Calculated properties

clean monoclinic HfO₂(001) surface, surface Hf atom (bonded to 5 O, and to O of the adsorbate; 0.7 Å below the adsorbate-free surface's top heavy atom) beside reacted MoO2Cl2 (split into ClMoO2 (on Hf and O) and Cl (on Hf)), surface concentration Γ = 0.95 nm⁻² by r2SCAN on r2SCAN+rVV10 geometries (remark: the surface is metastable, as it has a lower form; other products may be lower) → ground-state q_Bader(Hf) 2.62 e, Bader charge of Hf with the core hole (hole charge included) 2.77 e